Simulation summary

DFT (LDA) run on COSc₂ (space group R3̄m) (remark: doubtful: it includes the strain energy of another functional's geometry) finished: ΔE_f = -2.15 eV/atom